DFT results

| Formula | System | Functional | Remark | Energy required to desorb the volatile reaction product [eV] |
|---|---|---|---|---|
| α-cristobalite SiO2(101) with 4.9 OCH3 per nm² | etch step (*O)3Si(OCH3) + HF(g) + NH3(g) → (*O)2SiF(OCH3) + *OH + NH3(g) (HF breaking the Si-O back bond, with NH3 as the proton's relay), 1.63 nm² cell | HSE06-D3(BJ)//r2SCAN+rVV10 with a ωB97M-V cluster correction | not checked against measurements; a better way to the gas may need less | 0.50 |